DFT results

crystal & space group & functional & result \\
\hline
MnPO4 & Pnma & r2SCAN+U & electrons per atom (filled shells, Mn 3d) 4.9; band centre from the valence band top (filled shells, Mn 3d) -3.44 eV; electrons per atom (filled shells, P 3p) 1.0; band centre from the valence band top (filled shells, P 3p) -5.69 eV; electrons per atom (filled shells, O 2p) 5.0; band centre from the valence band top (filled shells, O 2p) -3.47 eV \\
C$_5$H$_6$N$_6$S$_4$ & P-1 & r2SCAN+rVV10 & electrons per atom (filled shells, S 3p) 3.8; band centre from the valence band top (filled shells, S 3p) -3.71 eV \\
MnCl2·2H2O & C2/m & r2SCAN+U+rVV10 & electrons per atom (filled shells, Cl 3p) 5.6; band centre from the valence band top (filled shells, Cl 3p) -2.34 eV \\
Ga4 Pd1 Rh2 Y1 & R-3m & r²SCAN & electrons per atom (filled shells, Y 4d) 2.1; band centre from the Fermi level (filled shells, Y 4d) -2.22 eV; electrons per atom (filled shells, Rh 4d) 8.4; band centre from the Fermi level (filled shells, Rh 4d) -2.78 eV; electrons per atom (filled shells, Pd 4d) 9.2; band centre from the Fermi level (filled shells, Pd 4d) -4.13 eV \\
O14 P2 Sr2 Te2 Zn3 & P2$_1$/c & r²SCAN & electrons per atom (filled shells, Zn 3d) 9.9; band centre from the valence band top (filled shells, Zn 3d) -4.04 eV; electrons per atom (filled shells, P 3p) 1.0; band centre from the valence band top (filled shells, P 3p) -5.01 eV; electrons per atom (filled shells, Te 5s) 1.4; band centre from the valence band top (filled shells, Te 5s) -7.81 eV \\
F6 Ga1 Ni1 Pd1 & C2/c & r2SCAN+U & electrons per atom (filled shells, Ga 4p) 0.5; band centre from the valence band top (filled shells, Ga 4p) -7.51 eV; electrons per atom (filled shells, F 2p) 5.6; band centre from the valence band top (filled shells, F 2p) -6.21 eV \\
DyCuPb & P63mc & r²SCAN & electrons per atom (filled shells, Pb 6p) 3.2; band centre from the Fermi level (filled shells, Pb 6p) -2.74 eV \\
C$_{16}$H$_{28}$Cl$_2$N$_4$PdS$_2$ & P-1 & r2SCAN+rVV10 & electrons per atom (filled shells, N 2p) 3.1; band centre from the valence band top (filled shells, N 2p) -5.94 eV; electrons per atom (filled shells, H 1s) 0.7; band centre from the valence band top (filled shells, H 1s) -5.70 eV; electrons per atom (filled shells, Pd 4d) 8.8; band centre from the valence band top (filled shells, Pd 4d) -1.62 eV \\
Cd1 Hg2 La1 & Fm-3m & r²SCAN & electrons per atom (filled shells, La 5d) 3.0; band centre from the Fermi level (filled shells, La 5d) -2.38 eV; electrons per atom (filled shells, La 4f) 0.2; band centre from the Fermi level (filled shells, La 4f) -1.60 eV; electrons per atom (filled shells, Hg 5d) 9.9; band centre from the Fermi level (filled shells, Hg 5d) -7.76 eV \\
Ge1 Mg2 Pt9 & P4/mmm & r²SCAN & electrons per atom (filled shells, Pt 5d) 9.0; band centre from the Fermi level (filled shells, Pt 5d) -3.38 eV; electrons per atom (filled shells, Ge 4s) 1.6; band centre from the Fermi level (filled shells, Ge 4s) -8.52 eV; electrons per atom (filled shells, Ge 4p) 2.6; band centre from the Fermi level (filled shells, Ge 4p) -5.33 eV \\
Am1 O8 Sr6 & Fm-3m & r²SCAN & electrons per atom (filled shells, Am 6d) 1.5; band centre from the valence band top (filled shells, Am 6d) -3.55 eV; electrons per atom (filled shells, Am 5f) 5.9; band centre from the valence band top (filled shells, Am 5f) -1.39 eV; electrons per atom (filled shells, O 2p) 5.2; band centre from the valence band top (filled shells, O 2p) -2.76 eV \\
As4 Ba1 Cu2 & Fddd & r²SCAN & electrons per atom (filled shells, As 4p) 3.8; band centre from the Fermi level (filled shells, As 4p) -3.66 eV \\
Ti5MoIr6 & Immm & r²SCAN & electrons per atom (filled shells, Ti 3d) 2.8; band centre from the Fermi level (filled shells, Ti 3d) -2.76 eV; electrons per atom (filled shells, Mo 4d) 5.3; band centre from the Fermi level (filled shells, Mo 4d) -2.48 eV; electrons per atom (filled shells, Ir 5d) 7.9; band centre from the Fermi level (filled shells, Ir 5d) -3.48 eV \\
Ga1 In2 Se4 & I-42m & r2SCAN+rVV10 & electrons per atom (filled shells, Se 4p) 4.5; band centre from the Fermi level (filled shells, Se 4p) -4.11 eV \\
Ca1 Ga2 Mg6 & P4/mmm & r²SCAN & electrons per atom (filled shells, Ga 4s) 1.5; band centre from the Fermi level (filled shells, Ga 4s) -6.25 eV; electrons per atom (filled shells, Ga 4p) 3.4; band centre from the Fermi level (filled shells, Ga 4p) -2.04 eV \\
aluminium monosulfide & R-3m & r2SCAN+rVV10 & electrons per atom (filled shells, Al 3p) 1.7; electrons per atom (filled shells, S 3p) 4.7; band centre from the valence band top (filled shells, S 3p) -3.52 eV \\